Simulation summary

| formula | symmetry | method | crystallographic density Dx [g/cc] | energy above the lowest-energy combination of other phases [meV/atom] | cohesive energy [eV atom⁻¹] |
|---|---|---|---|---|---|
| La3CBr5 | C2/c | r2SCAN+rVV10 | 5.11 | -6 | 4.99 |